Computed values

Within r²SCAN, Ge7 Os3 (#229) is found to have a rigidity modulus of 30 GPa and a modulus of elasticity of 85 GPa.
RbHgSb (P63/mmc) was studied in r²SCAN+rVV10, where its density equals 6.26 g/cm^3, its formation energy ΔEcp relative to the most competing phases equals -67 meV per atom, its energy of cohesion equals 1.91 eV/atom and its DOS(EF) equals 0.03 per eV per atom.
Within r²SCAN, La4 Ni3 Rh1 (#25) (species: N2 O2) is found to have a negative of the reaction energy for N2 uptake of 5.67 eV per molecule, a gravimetric N2 uptake in the first step of 2.3 %, a negative of the reaction energy for O2 uptake of 11.97 eV per molecule and a gravimetric O2 uptake in the first step of 3.9 %.
orthorhombic Gd2TiO5 was studied in HSE (remark: the magnetic order is undecided), where its largest site-resolved magnetic moment equals 6.89 μ_B, its spontaneous magnetization equals 0.00 T and its energy of the lowest non-ferromagnetic order relative to the ferromagnetic state equals -2 meV per magnetic atom.
When Bi2Ge2Te5 (P-3m1) is measured, the density is 7.17 g/cm³ (trigonal, 293 K, from X-ray cell). hexagonal Bi2Ge2Te5 (#164) was studied in r²SCAN+rVV10, where its density equals 7.14 g/cm^3, its formation energy ΔEcp relative to the most competing phases equals 35 meV per atom and its energy of cohesion equals 3.01 eV/atom.
Within GGA-PBEsol, perovskite SrIrO3 (#62) is found to have a magnetization M of 0.00 Bohr magnetons per atom.
C1 Cl1 Gd1 N2 (#11) was studied in HSE, where its calculated energy band gap equals 4.62 eV.
a Pt3 Sc2 Si5(1 0 1) slab (#72) was studied in r²SCAN, where its E_surf equals 1.13 J m⁻².
The (010) surface of Ag3AsSe4 (Pmn21) was studied in r²SCAN+rVV10, where its E_surf equals 0.27 J m⁻².
Ga1 Pt1 Zr4 (#124) was studied in r²SCAN (remark: the magnetic order is undecided), where its magnetization M equals 0.07 Bohr magnetons per atom.
Within r²SCAN, Ac2 O3 (#164) is found to have a rigidity modulus of 40 GPa and a modulus of elasticity of 107 GPa.
S2 Si1 (#186) was studied in r²SCAN+rVV10, where its magnetization M equals 0.00 Bohr magnetons per atom.
Ge1 O8 Ti3 (#10) was studied in G0W0 with spin-orbit coupling, where its calculated energy band gap equals 3.37 eV.
Within HSE, Cr3 O28 P8 Sb1 Zn4 (#1) (remark: the magnetic order is undecided) is found to have a largest site-resolved magnetic moment of 3.08 μ_B, a spontaneous magnetization of 0.11 T and an energy of the lowest non-ferromagnetic order relative to the ferromagnetic state of -1 meV per magnetic atom.
Within RPA, on RPBE's structures, an Al5 Ni3 Zr2(0 1 0) slab (#36) (sites: 1) is found to have a ΔE_ads of CO at the RPA level of -2.01 eV.
AlSiCN (P3m1) was studied in HSE, where its calculated smallest valence-to-conduction band separation at the same k-point equals 5.36 eV.
Ag2 Be1 Se4 Si1 (#82) was studied in r²SCAN+rVV10, where its formation enthalpy equals -0.47 eV/atom.
Within r²SCAN, monoclinic SiAs is found to have a formation enthalpy of -0.12 eV/atom.
Co1 Ru3 (#194) was studied in r²SCAN, where its density equals 11.77 g/cm^3, its formation energy ΔEcp relative to the most competing phases equals 128 meV per atom, its energy of cohesion equals 5.78 eV/atom and its DOS(EF) equals 0.99 per eV per atom.
Within r²SCAN, Ge1 N4 Sr4 (#14) is found to have an incompressibility of 71 GPa.
Within r²SCAN+rVV10, PbZnO3 (R-3) is found to have an incompressibility of 155 GPa.
a Fe8 Ga1(1 0 0) slab (#139) was studied in r²SCAN, where its E_surf equals 2.23 J m⁻².
AcTaO4 (Cmc21) was studied in r²SCAN with spin-orbit coupling, where its VB-edge spin splitting Δv from r2SCAN equals 0.000 meV, its r²SCAN spin-splitting energy ΔE at the CBM equals 24 meV, its linear-in-k spin-splitting parameter of the conduction band edge from r²SCAN equals 0.37 eV Å, its Rashba contribution to the spin texture at the conduction band edge (r2SCAN) equals 89 % and its r²SCAN single-axis weight of the spin polarisation at the bottom of the conduction band equals 81 %.
Within r²SCAN+rVV10, Cr1 Pb27 Sn8 Te36 (#38) is found to have a mean atomic volume of 33.5 Å3/atom.